Computed values

compound; space group; system; theory; substitution energy [eV]
Ta2Nb3C2N3; P3m1; Se substituting for C (next to 6 Ta), 1 in 8; HSE06; 1.32
Cu7Al6; R-3m; Ag substituting for Cu (12-fold site), 1 in 28; PET-OMat-S (machine-learned potential); 0.62
Al₅Mo; P6₃22, no. 182; Sb_Mo defect, substituted fraction x = 1/8; PBEsol; 3.85
orthorhombic CaTiO3; Pnma; Cu substituting for Ca, 1 in 8; SevenNet-0 (machine-learned potential); 6.03